{"formula": "ordered Ag2Al0.75Ga0.25", "sg": "Cm", "xc": "DFT (PBEsol)", "DOS within ~0.4 eV of EF [states/eV per atom]": 0.271, "E_mix (ref. Ag2Al and Ag2Ga, both Cmmm) [meV/atom]": 1.891}
{"formula": "Al2C", "sg": "P63/mmc", "xc": "DFT (PBEsol)", "DOS within ~0.4 eV of EF [states/eV per atom]": 0.059}